Calculated properties

At the rev-vdW-DF2 level, Ni(iPr-dad)2 adsorbed on Ni(111) (iPr-dad: 1,4-diisopropyl-1,4-diazabutadiene) shows a d(N_ads–Ni_surf), shortest of 1.96 angstrom, a d(C_ads–Ni_surf), shortest of 2.00 angstrom, a d(H_ads–Ni_surf), shortest of 1.79 angstrom, a longest C–C bond in the adsorbed species of 1.54 angstrom, a maximum Ni-N bond length within the adsorbate of 2.08 angstrom and a maximum C-N bond length within the adsorbate of 1.51 angstrom. At the rev-vdW-DF2 level, SiClN(C(CH3)(NCH3))(CH3) adsorbed on Ni-terminated δ-Ni2Si(100) (axes b < a < c) shows a d(N_ads–Ni_surf), shortest of 1.96 angstrom, a d(Si_ads–Ni_surf), shortest of 2.20 angstrom, a shortest Si(adsorbate)–Si(surface) bond length of 2.75 angstrom, a maximum C-N bond length within the adsorbate of 1.46 angstrom, an internal C-C bond length of the adsorbate of 1.50 angstrom and a r(N–Si) within the adsorbate of 1.81 angstrom.